DFT results

| crystal | symmetry | system | method | remark | result |
|---|---|---|---|---|---|
| Cu2InSn intermetallic | Pmmn, #59 | (100) surface, 8.2 Å slab | HISS+SOC | doubtful | density of states within about 0.2 eV of the Fermi level 0.349 states/eV per atom |
| MgCu3Zn2 intermetallic | - | (10-10) slab, around 11 angstroms thick, outermost copper swapped out for nickel | vdW-DF2 | - | density of states within about 0.2 eV of the Fermi level 0.389 states/eV per atom |
| La3Ir2PtSn3 | P-62m | - | v2-sregTM | - | density of states within about 0.2 eV of the Fermi level 0.512 states/eV per atom |
| CrRh8 | - | (100) film, about 8 Å thick ({110} on the underlying cubic axes), with Co for the outermost Rh | DFT-PBEsol | doubtful | density of states within about 0.2 eV of the Fermi level 1.396 states/eV per atom; spin polarisation near the Fermi level -23.27 %; largest spin moment on one atom 1.980 μB |
| Rh3Co4 | R3m | - | vdW-DF-C09 | - | density of states within about 0.2 eV of the Fermi level 1.388 states/eV per atom; spin polarisation near the Fermi level -21.24 %; largest spin moment on one atom 1.672 μB |
| Ru2Al3 intermetallic | I4/mmm, #139 | - | BLYP | - | density of states within about 0.2 eV of the Fermi level 0.276 states/eV per atom |
| lanthanum palladium nickel antimonide (LaPdNiSb2) | P4/nmm, #129 | (100) surface, 6.8 Å slab | DFT-r2SCAN | doubtful | density of states within about 0.2 eV of the Fermi level 0.507 states/eV per atom |
| Pt6NiZn2 intermetallic | Fmmm, #69 | (001) surface, 11.7 Å slab | DFT-HSE06 | - | density of states within about 0.2 eV of the Fermi level 0.522 states/eV per atom |